Holes in Li8PbO6 (R-3) was studied in HSE06+SOC, where its highest power factor normalised by the relaxation time at 300 K equals 35 ×10¹⁰ W/(m K² s), its highest power factor normalised by the relaxation time at 600 K equals 41 ×10¹⁰ W/(m K² s) and its highest power factor normalised by the relaxation time at 900 K equals 39 ×10¹⁰ W/(m K² s). Electrons in C4H14F5N2Sc (Ibam) was studied in HSE06+SOC, where its highest power factor normalised by the relaxation time at 300 K equals 26 ×10¹⁰ W/(m K² s), its highest power factor normalised by the relaxation time at 600 K equals 38 ×10¹⁰ W/(m K² s) and its highest power factor normalised by the relaxation time at 900 K equals 43 ×10¹⁰ W/(m K² s). Within r2SCAN+SOC, holes in Zn5SeS4 (P3m1, no. 156) is found to have a maximum power factor per unit relaxation time (PF/τ) for Seebeck magnitudes ≥ 100 μV/K at 300 K of 1.5 ×10¹⁰ W/(m K² s) and a maximum power factor per unit relaxation time (PF/τ) for Seebeck magnitudes ≥ 100 μV/K at 600 K of 7.6 ×10¹⁰ W/(m K² s). Within r2SCAN+SOC, electrons in MoAl5 (P6_322, no. 182) (remark: The undoped crystal's own electrons and holes change the coefficient by 10 μV/K or more up to 10²¹ per cm³ at 300 K, up to 10²¹ at 600 K and up to 10²¹ at 900 K, and the second set's often at heavier doping and lower temperature too. Those values hang on the overlap, and on giving electrons and holes the same relaxation time. HSE06 gives these bands no gap) is found to have a highest power factor normalised by the relaxation time at 600 K of 0.017 ×10¹⁰ W/(m K² s) and a highest power factor normalised by the relaxation time at 900 K of 0.078 ×10¹⁰ W/(m K² s). Electrons in MgNb2O6 (Pbcn) was studied in HSE06+SOC (remark: The electrons are so heavy that they may hop rather than move in bands, which the calculation assumes), where its highest power factor normalised by the relaxation time at 600 K equals 14 ×10¹⁰ W/(m K² s). Within HSE06+SOC, electrons in Cs2Zn3S4 (Ibam) is found to have a maximum power factor per unit relaxation time (PF/τ) for Seebeck magnitudes ≥ 100 μV/K at 300 K of 3.8 ×10¹⁰ W/(m K² s) and a maximum power factor per unit relaxation time (PF/τ) for Seebeck magnitudes ≥ 100 μV/K at 600 K of 16 ×10¹⁰ W/(m K² s). Within HSE06+SOC, holes in CdAl4As4Se (R3m) is found to have a highest power factor normalised by the relaxation time at 300 K of 6.6 ×10¹⁰ W/(m K² s), a highest power factor normalised by the relaxation time at 600 K of 23 ×10¹⁰ W/(m K² s) and a highest power factor normalised by the relaxation time at 900 K of 44 ×10¹⁰ W/(m K² s). Electrons in Bi7Ta3O18 (C2/m, no. 12) was studied in DFT-HSE06, where its maximum power factor per unit relaxation time (PF/τ) for Seebeck magnitudes ≥ 100 μV/K at 300 K equals 5.1 ×10¹⁰ W/(m K² s).